Computed values

crystal, case, theory, remark, "C-13 Fermi contact hyperfine constant A_iso of the most spin-polarized atom, charge state -2 [MHz]"
Si vacancy near the interface of SiO2 on the polar faces of 4H-SiC (model 3), "SiO2 on Si-face 4H-SiC(0001), interface 1, 5.8 Å deep in the 4H-SiC, site with 4 C neighbours", DFT-HSE06, one site in one model; this method missed its lab check, 65.3